hydroxylated (0001) surface of α-quartz SiO2 with 9.7 geminal Si-OH groups per nm², etch step (*O)SiF3 + H(g) → *O• + SiHF3(g) (H• breaking the last Si-O back bond, from the Si side; once the site has reacted with 1 HF), lateral cell size: 1.44 nm² by RPBE//r²SCAN+rVV10 (remark: not checked against measurements) => binding energy of the reactant to the surface (negative if bound) 0.08 eV, E(separated products) − E(separated reactants) 0.72 eV, reaction energy from separated reactants to adsorbed products 0.95 eV, desorption energy E_des of the volatile product -0.23 eV